Simulation summary

Formula & Space group & Case & Method & Remark & Result \\
\hline
amorphous Ti0.9Al0.1O1.95 on Si & - & - & r2SCAN & a learned potential made the glass; this method failed its lab check & insulator density 3.153 g/cm³; insulator's optical permittivity 4.280 \\
BaHgNpBr6 & P312 & - & r2SCAN+rVV10 & - & quadrupole coupling size (Hg) 6.94 MHz; highest NQR line (Hg) 3.47 MHz \\
ScMn6Ge6 & P6/mmm & - & r2SCAN + SOC & - & magnetic anisotropy constant 0.072 MJ/m³; magnetic anisotropy energy 0.014 meV per magnetic atom \\
Ta3W(PO4)6 & R3 & T/K = 300 & r2SCAN+U & - & frequency below which heat is carried in 100 nm grains (90%) 147 cm-1 \\
Ba4AuGa & P4/mmm & - & r2SCAN+rVV10 & - & field gradient Vzz (Au) 3.15 ×10²¹ V/m²; field gradient's asymmetry (Au) 0.00; quadrupole coupling size (Au) 41.7 MHz; highest NQR line (Au) 20.9 MHz; field gradient Vzz (Ga) -2.67 ×10²¹ V/m²; quadrupole coupling size (Ga) 11.0 MHz \\
TiVI6 & P-31m & - & r2SCAN + SOC & - & magnetic anisotropy constant -0.017 MJ/m³; magnetic anisotropy energy -0.030 meV per magnetic atom \\
SrFe2Ga3 & Cmcm & - & r2SCAN + SOC & - & magnetic anisotropy constant 0.046 MJ/m³; magnetic anisotropy energy 0.016 meV per magnetic atom \\
MgFeCo & Imma & - & r2SCAN + SOC & - & magnetic anisotropy constant 0.40 MJ/m³; magnetic anisotropy energy 0.052 meV per magnetic atom; magnetic anisotropy field 0.87 T; magnetic hardness parameter 0.61; bound on the energy product 269 kJ/m³ \\
Tl3CoCl6 & Cmc21 & - & r2SCAN & - & Curie Weiss temperature 40 K \\
SrAuGa3 & Cmcm & 197Au Mössbauer resonance & r2SCAN & - & quadrupole splitting (Au) 1.29 mm/s; field gradient Vzz (Au) 12.1 ×10²¹ V/m²; field gradient's asymmetry (Au) 0.15 \\
Ce3Au3Bi4 & I-43d & T/K = 300 & r2SCAN+rVV10 & - & lattice thermal conductivity 1.4 W/(m K); lattice thermal conductivity in 100 nm grains 0.89 W/(m K); lattice thermal diffusivity 0.96 mm²/s \\
MnRuIrGe & F-43m & - & r2SCAN + SOC & - & orbital moments (spins along [1 −1 1], Mn) 0.045 μB; orbital moments (spins along [110], Mn) 0.048 μB; orbital moments (spins along [110], Ru) -0.014 μB \\
C14H12CdN8S2 & P-1 & - & r2SCAN + SOC & The holes are so heavy that they may hop rather than move in bands, which the calculation assumes & undoped conductivity over relaxation time (900 K) 1e-05 ×10¹⁸ per Ω m s \\
ordered BiSbTe1.5Se1.5 & R3m & - & r2SCAN + SOC & The undoped crystal's own electrons and holes change the coefficient by 10 μV/K or more up to 10¹⁹ per cm³ at 300 K, up to 10²⁰ at 600 K and up to 10²⁰ at 900 K, and the second set's often at heavier doping and lower temperature too. Those values hang on the gap, and on giving electrons and holes the same relaxation time. r2SCAN usually makes a gap too narrow. HSE06 gives these bands a gap of 0.06 eV & undoped Seebeck coefficient (300 K) 38 μV/K; undoped Seebeck coefficient (600 K) 53 μV/K; undoped Seebeck coefficient (900 K) 33 μV/K \\
La2IrPdAu & P4/nmm & - & r2SCAN & - & field gradient Vzz (Au) -26.0 ×10²¹ V/m²; field gradient's asymmetry (Au) 0.00; quadrupole coupling size (Au) 343 MHz; highest NQR line (Au) 172 MHz \\
GdYV2O8 & I-4m2 & - & r2SCAN + SOC & - & orbital moments (spins along c, Gd) 0.014 μB; orbital moments (spins along a, Gd) 0.014 μB \\
Sc2Fe3Co & P6_3/mmc & - & r2SCAN + SOC & - & orbital moments (spins along c, Fe) 0.045 μB; orbital moments (spins along a, Fe) 0.044 μB \\
manganese thiophosphate (MnPS3) & P-31m & - & r2SCAN + SOC & - & magnetic anisotropy constant 0.0031 MJ/m³; magnetic anisotropy energy 0.0019 meV per magnetic atom \\
BaPtAu3 & P6_3/mmc & 197Au Mössbauer resonance & r2SCAN & - & quadrupole splitting (Au) -4.06 mm/s; field gradient Vzz (Au) -37.4 ×10²¹ V/m²; field gradient's asymmetry (Au) 0.37 \\
NaPb2AcSe4 & I4/mmm & - & r2SCAN+rVV10 & - & rms displacement at 298 K (Se, c) 0.112 Å; rms displacement at 298 K (Se, perpendicular to c) 0.113 Å \\
BaAuGa & P6_3/mmc & - & r2SCAN & - & quadrupole coupling size (Au) 433 MHz; highest NQR line (Au) 217 MHz; field gradient Vzz (Ga) 5.27 ×10²¹ V/m²; quadrupole coupling size (Ga) 21.8 MHz; highest NQR line (Ga) 10.9 MHz \\
La3FeGa5 & P-62m & - & r2SCAN & - & field gradient Vzz (La) 9.58 ×10²¹ V/m²; field gradient's asymmetry (La) 0.83; quadrupole coupling size (La) 47.7 MHz; highest NQR line (La) 9.47 MHz; field gradient Vzz (Fe) 3.27 ×10²¹ V/m²; field gradient's asymmetry (Fe) 0.90 \\
stillwellite-type LBGO & P3_1 & Ge_B & r2SCAN with HSE06 band edges & further charges may be stable & zero phonon line (hole capture at charge -1) 3.44 eV \\
Fe (110) on a TiO2 (110) (rutile type) substrate & - & - & r2SCAN+rVV10 & this method failed a lab check: a work of adhesion's change between two substrates & work of separation 1.73 J/m²; work of adhesion (at most twice the metal's surface energy) 1.73 J/m²; contact angle 113 degrees \\